Computed values

According to r2SCAN+rVV10, the reaction C2H5* + H* → C2H6(g) (recombinative desorption) at two bonded surface atoms (Al-C2H5 and N-H) on otherwise clean AlN(11-20) (1.07 nm² cell) (remark: its k-points omit Γ, so the gap may be too wide) has an energy of the slab's highest occupied state with respect to vacuum prior to reaction of -5.60 eV, an energy of the slab's lowest unoccupied state relative to the vacuum level before reaction of -2.32 eV and an E_HOMO (slab, vs. vacuum, after reaction, any gas product removed) of -6.06 eV. At the DFT-PBEsol level, the band of the C-C stretch of CH3 bonded to C (mixed with the rock of CH3 bonded to C; one mode per cell) at the reacting site after the step O-H* + Ru(EtCp)2 → O-Ru(EtCp)* + EtCpH on hydroxylated α-Al2O3(0001) (15.3 bridging OH/nm²) (A_cell = 1.4 nm²) (remark: the product may have lower forms) shows a bond length averaged over the stretching bonds of 1.521 angstrom. According to DFT-r2SCAN, a S_i center in zircon-type hafnium(IV) silicate (at the lowest point of the migration energy curve) (remark: not checked against measurements) has a lowest principal value of the force dipole tensor at defect charge q = +2, Fermi level at the top of the valence band (positive when it dilates the crystal) of 3.9 eV, an intermediate principal value of the force dipole tensor (elastic dipole, positive for dilation of the crystal) in the +2 charge state, EF at the valence band top of 18.5 eV and a largest principal value of the elastic dipole tensor in charge state +2 with the Fermi level at the VBM (positive for lattice expansion) of 31.5 eV. At the optB88-vdW//rev-vdW-DF2 level, the reaction Al(C2H5)(MeCp)* → Al(C2H5)* + (MeCp)* on Al-terminated D023-ZrAl3(110) (remark: the same calculation in rev-vdW-DF2 missed its lab check; no saddle, as the path falls straight to the products; the top lies below the separated reactants or products) shows a top of the proposed energy profile, referenced to the adsorbed reactant of -0.05 eV. According to r2SCAN on HSE06 geometries, the Ti_Hf-O_i associate in ferroelectric orthorhombic hafnium(IV) oxide (charge -1, spin 1/2, about C1 symmetry, nucleus: Hf with 8 O at 2.08 to 2.46 Å, 2.09 Å from the atom with the most spin) (remark: this charge is never the stable one; the electron may be partly the host's own) has an integrated spin magnetization in the atom's Voronoi volume of -0.011 electrons. At the DFT-r2SCAN level, the H_i-O_i associate in hexagonal lanthanum sesquioxide (charge +1, at a 6-fold site of O, C1 symmetry, atom: the defect's O, with 1 O and 4 La as neighbours) shows an on-site IFC along the stiffest principal axis (rest of the lattice fixed) of 25.9 eV/Å², an intermediate principal value of the onsite force-constant tensor Φii (all other atoms clamped) of 8.35 eV/Å² and an on-site force constant along the softest direction (all other atoms fixed) of 4.77 eV/Å². According to RPBE//r2SCAN+rVV10, the reaction O-H* + O-SiH2Me* → (O)2SiHMe* + H2 (later ligand exchange; following O-H* + SiH3Me → O-SiH2Me* + H2; the grafted Si is bonded to one O of the surface) on amorphous SiO2 surface bearing 4.1 OH groups per nm² (lateral cell area of 1.45 nm²) (remark: not checked against measurements; one patch of a glass that a learned potential made) has a reaction energy including product desorption of -0.66 eV, a reaction energy, final state = products on the surface before desorption of -0.63 eV and an E_des of the gaseous product of -0.02 eV. At the DFT-HSE06 level, a Ga dangling bond (backed by three N) with the Ga replaced by Zn, near the interface of SiO2 on the polar faces of GaN (depth 0.7 Å in the GaN, Ga-polar (0001) face against SiO2, interface 1) (remark: one site in one model; a hybrid's energy for a metal is a doubtful reference; not checked against measurements) shows a passivation reaction energy (negative if exothermic) exchanging atoms with hcp Zn and α-Ga (Fermi level at mid-gap of GaN) of 0.63 eV. At the RPBE//rev-vdW-DF2 level, the reaction HCOOH* → HCOO* + H* on Ru(10-15) precovered with 1.8 (EtCp) per nm² (1.69 nm² cell) (remark: an adsorbed state may be short-lived) shows an activation barrier relative to the adsorbed reactant of 0.36 eV. At the r2SCAN+rVV10 level, O-deficient, Y-doped monoclinic Hf0.5Zr0.5O2 (P21/c), 12.5% of cation sites holding Y and 3.12% of O sites empty for charge neutrality (epitaxial constraint: polar phase (111), biaxial strain +2%, orientation of lowest energy for this phase, 1 SQS, Hf14Zr14Y4O62) (remark: not checked against measurements; the polar phase is strongly distorted) shows a total energy relative to the ferroelectric orthorhombic (Pca2_1) film of 14.5 meV per formula unit. According to RPBE//rev-vdW-DF2, H elimination from adsorbed SiH3N(CH3)2 to adsorbed SiH2N(CH3)2 on Si-terminated PtSi(011) (lattice axes b < a < c) carrying 5.1 F/nm² (lateral cell area: 1.58 nm²) (remark: the surface itself rearranges; the layer rearranges into a higher form than its reference, and a lower one may exist; any barrier to entering the layer is left out; DFT didn't follow the whole path) has an ETS relative to the gas-phase reactant of 1.11 eV. At the RPBE//r2SCAN+rVV10 level, the reaction O-Hf(NMe2)3* + H2O → O-Hf(NMe2)2(OH)* + HNMe2 (co-reactant's ligand exchange; following O-H* + Hf(NMe2)4 → O-Hf(NMe2)3* + HNMe2; the grafted Hf is bonded to one O and one OH of the surface) on amorphous Ta2O5 surface bearing 4.7 OH groups per nm² (lateral cell area of 1.27 nm²) (remark: not checked against measurements; one patch of a glass that a learned potential made; other bonds change too; the starting surface has a lower form) shows a reaction energy after desorption of the gaseous product, relative to the separated reactants of -1.34 eV, a pre-desorption reaction energy, from separated reactants to adsorbed products of -1.16 eV and an E_des of the gaseous product of -0.17 eV.